Calculated properties

| Formula | Case | Functional | Remark | Ir 4f7/2 binding energy (referenced to the Fermi level, calibrated to one measured line) [eV] | Ir 4f7/2 core-level shift with respect to the substrate line [eV] |
|---|---|---|---|---|---|
| bare Ir(111) slab | surface Ir atom (bonded to 9 Ir, and to F of the adsorbate; level with the adsorbate-free surface's top heavy atom; one of 2 alike) beside the adsorbed product of the step WF5* → WF4* + F* (earlier: WF6 dissociates at its bond to F), 0.98 nm⁻² coverage | PBEsol ΔSCF on r²SCAN+rVV10 geometries | its lab check passed, but had no case like this; the product may have lower forms | 60.93 | 0.13 |